Q: What does detailed balance with unit sticking on optB88-vdW//rev-vdW-DF2 give for adsorbed cyclo-C(CH2CH3)CH2CH2CH2CH on the (110) surface of molybdenum (remark: the same calculation in rev-vdW-DF2 missed its lab check on binding energies)?
A: The common logarithm of the desorption rate coefficient k_des in s⁻¹ at 200 °C is 0.8, the common logarithm of the desorption rate coefficient k_des in s⁻¹ at 300 °C is 3.9 and the common logarithm of the desorption rate coefficient k_des in s⁻¹ at 400 °C is 6.0.

Task: estimate the detailed balance with unit sticking on optB88-vdW//rev-vdW-DF2 result for HMe-amd adsorbed on Rh(111) (HMe-amd: N,N'-dimethylacetamidine) (remark: the same calculation in rev-vdW-DF2 missed its lab check on binding energies).
Answer: common logarithm of the desorption rate coefficient k_des in s⁻¹ at 200 °C -1.0, common logarithm of the desorption rate coefficient k_des in s⁻¹ at 300 °C 2.6 and common logarithm of the desorption rate coefficient k_des in s⁻¹ at 400 °C 5.2

Task: estimate the detailed balance with unit sticking on RPBE//rev-vdW-DF2 result for MoO2Br2 surface species on an MoSi2(112) slab (tetragonal, Si-terminated) (remark: the same calculation in rev-vdW-DF2 missed its lab check on binding energies; some starts fell apart, so it may be short-lived).
Answer: common logarithm of the desorption rate coefficient k_des in s⁻¹ at 200 °C 3.7, common logarithm of the desorption rate coefficient k_des in s⁻¹ at 300 °C 6.2 and common logarithm of the desorption rate coefficient k_des in s⁻¹ at 400 °C 7.9

Q: What does detailed balance with unit sticking on r2SCAN+rVV10//rev-vdW-DF2 give for CO(ads) on Ru(0001) (remark: the same calculation in rev-vdW-DF2 missed its lab check on binding energies)?
A: The common logarithm of the desorption rate coefficient k_des in s⁻¹ at 200 °C is -7.3, the common logarithm of the desorption rate coefficient k_des in s⁻¹ at 300 °C is -3.4 and the common logarithm of the desorption rate coefficient k_des in s⁻¹ at 400 °C is -0.6.

Task: estimate the detailed balance with unit sticking on r2SCAN+rVV10//rev-vdW-DF2 result for HN(CH3)2 adsorbed on Si-terminated ZrSi2(021) (axes c < a < b) (remark: the same calculation in rev-vdW-DF2 missed its lab check on binding energies).
Answer: common logarithm of the desorption rate coefficient k_des in s⁻¹ at 200 °C 5.2, common logarithm of the desorption rate coefficient k_des in s⁻¹ at 300 °C 7.2 and common logarithm of the desorption rate coefficient k_des in s⁻¹ at 400 °C 8.6

Task: estimate the detailed balance with unit sticking on r2SCAN+rVV10//rev-vdW-DF2 result for Al(CH2CHCH2)Cl2 adsorbed on Al/Ni-terminated NiAl(110) (remark: the same calculation in rev-vdW-DF2 missed its lab check on binding energies).
Answer: common logarithm of the desorption rate coefficient k_des in s⁻¹ at 200 °C -2.8, common logarithm of the desorption rate coefficient k_des in s⁻¹ at 300 °C 0.8 and common logarithm of the desorption rate coefficient k_des in s⁻¹ at 400 °C 3.4

Q: What does detailed balance with unit sticking on optB88-vdW//rev-vdW-DF2 give for cyclo[CH2CH2CH2CH2CH2]* on Co/Si-terminated CoSi(100) (remark: the same calculation in rev-vdW-DF2 missed its lab check on binding energies)?
A: The common logarithm of the desorption rate coefficient k_des in s⁻¹ at 200 °C is 8.9, the common logarithm of the desorption rate coefficient k_des in s⁻¹ at 300 °C is 10.1 and the common logarithm of the desorption rate coefficient k_des in s⁻¹ at 400 °C is 10.9.

Q: What does detailed balance with unit sticking on rev-vdW-DF2 give for CH3CHCO(ads) on Co(0001) (remark: this method missed its lab check on binding energies)?
A: The common logarithm of the desorption rate coefficient k_des in s⁻¹ at 200 °C is 1.0, the common logarithm of the desorption rate coefficient k_des in s⁻¹ at 300 °C is 4.0 and the common logarithm of the desorption rate coefficient k_des in s⁻¹ at 400 °C is 6.0.

Q: What does detailed balance with unit sticking on r2SCAN+rVV10//rev-vdW-DF2 give for CH2NH(ads) on Cu(111) (remark: the same calculation in rev-vdW-DF2 missed its lab check on binding energies)?
A: The common logarithm of the desorption rate coefficient k_des in s⁻¹ at 200 °C is 6.9, the common logarithm of the desorption rate coefficient k_des in s⁻¹ at 300 °C is 8.4 and the common logarithm of the desorption rate coefficient k_des in s⁻¹ at 400 °C is 9.5.

Task: estimate the detailed balance with unit sticking on r2SCAN+rVV10//rev-vdW-DF2 result for BH2Cl(ads) on W(110) (remark: the same calculation in rev-vdW-DF2 missed its lab check on binding energies).
Answer: common logarithm of the desorption rate coefficient k_des in s⁻¹ at 200 °C -16.3, common logarithm of the desorption rate coefficient k_des in s⁻¹ at 300 °C -10.5 and common logarithm of the desorption rate coefficient k_des in s⁻¹ at 400 °C -6.4

Task: estimate the detailed balance with unit sticking on optB88-vdW//rev-vdW-DF2 result for SiHCl3(ads) on Ir(111) (remark: the same calculation in rev-vdW-DF2 missed its lab check on binding energies; some starts fell apart, so it may be short-lived).
Answer: common logarithm of the desorption rate coefficient k_des in s⁻¹ at 200 °C 10.4, common logarithm of the desorption rate coefficient k_des in s⁻¹ at 300 °C 11.2 and common logarithm of the desorption rate coefficient k_des in s⁻¹ at 400 °C 11.8

Task: estimate the detailed balance with unit sticking on rev-vdW-DF2 result for cyclopentadiene adsorbed on Ni(111) (remark: this method missed its lab check on binding energies).
Answer: common logarithm of the desorption rate coefficient k_des in s⁻¹ at 200 °C -0.6, common logarithm of the desorption rate coefficient k_des in s⁻¹ at 300 °C 2.6 and common logarithm of the desorption rate coefficient k_des in s⁻¹ at 400 °C 4.7